Calculated properties

InAlB2Sb4 (P-4m2, no. 115), (1,1) superlattice; MACE-MPA-0 (machine-learned potential) (remark: doubtful: it relaxed to a cell whose proportions differ from the given one's by over 8%); elastic stiffness c44 24.33 GPa; polycrystalline Poisson's ratio ν (Hill average) 0.366; Vickers hardness predicted by an empirical model 2.774 GPa; longitudinal wave velocity of the polycrystalline aggregate 3.989 km s⁻¹; transverse wave speed c_T in a polycrystalline solid 1.834 km s⁻¹; Debye temperature from elastic constants 211.2 K
HfSiC2 (P6_3mc, no. 186); MACE-MPA-0+D3(BJ) (machine-learned potential); elastic stiffness c44 1.85 GPa; max. Γ phonon freq. (computed cell) 642.8 cm-1; polycrystalline Poisson's ratio ν (Hill average) 0.446